HSE06 predicts that C on S's site next to Cl on S's site in 2H-MoS2 (P63/mmc) (2H polytype, at the measured lattice, charge -1, C3v symmetry) has a ⟨d(C–Mo)⟩ over 3 Mo neighbors of the defect C of 1.985 Å.